A Ga atom (bonded to 4 O; 3.10 Å from the defect) at interstitial H (charge -1; as a hydroxyl; nearest metals Ga at 2.4 Å, Zn at 2.5 Å, Ga at 3.1 Å, Ga at 3.6 Å and Zn at 3.6 Å) in low-density amorphous InGaZnO4 (5.24 g/cm³) was studied in HSE06 on r2SCAN geometries (remark: such values missed their lab check; a learned potential made the glass; it may ionize in a larger cell; metals trap two of the electrons, and in HSE06 such forms are almost never as stable as charge +1; includes a lasting rearrangement of the glass), where its ⁷¹Ga quadrupolar coupling constant C_Q equals -15.3 MHz.